tetragonal CuAl2Se4(101) surface (I-42m, tetragonal), 19.1 Å film by optB86b-vdW -> work function φ 5.88 eV
tetragonal CoCu3Al4(110) surface (P4/mmm, tetragonal), 4.1 Å film by r²SCAN+rVV10 (remark: doubtful) -> spin polarization P close to the Fermi level -22.94 %
monoclinic TiS2I2 (C2/m, monoclinic), 2D form, 1 layer by HSE06+D3 -> VBM depth below vacuum 6.39 eV
tetragonal RaCd2P2(100) surface (I4/mmm, tetragonal), 8.5 Å film by DFT (r2SCAN) -> electron affinity (EA) 3.40 eV
monoclinic Sc2TaNbO8 (C2, monoclinic), V_O× defect (site 2 of 4), 24-atom cell, from the pure elements by SevenNet-l3i5 (machine-learned potential) -> defect formation energy 5.34 eV
β-Ga2O3, Ta_Ga defect (4-fold site), 1 in 16 by hybrid DFT (HSE06) (remark: doubtful: the cell isn't fully relaxed) -> calculated largest Eg near the Fermi energy 3.666 eV, calculated energy of the lowest unoccupied state relative to the highest occupied state 0.000 eV, total spin moment per cell 0.500 Bohr magnetons, highest spin moment of any atom 0.312 Bohr magnetons; vs measured: undoped Ga2O3 (C2/m): band gap 4.8 eV (approximate)
tetragonal Pd4Au4Ag(100) surface (I4/mmm, tetragonal), 12.7 Å film by DFT (r2SCAN) -> surface formation energy 1.47 J/m^2
trigonal TaNb2VC2(11-20) surface (P3m1, trigonal), 4.6 Å film by DFT (r2SCAN) (remark: doubtful) -> work function φ 3.39 eV
tetragonal ordered ZnS0.75Te0.25 (P-4m2, tetragonal), O_i× defect, 32-atom cell, from the pure elements by DFT (r2SCAN) -> defect formation energy -0.40 eV
tetragonal Ti5Ru4Pd (P4/mmm, tetragonal) by DFT-PBEsol (remark: without LO-TO splitting) -> highest phonon wavenumber at q = 0 (without LO–TO splitting) 355 cm-1
TiNiCu2 (P21/m), (010) surface, 7.5 Å film by DFT-PBEsol -> calculated VBM–CBM gap 0.00 eV
hexagonal SrPdAu4 (P-6m2, hexagonal), V_Au× defect (6-fold site), 36-atom cell by r²SCAN+rVV10 (remark: doubtful) -> average DOS within approximately ±0.4 eV of the Fermi level 0.237 states/eV per atom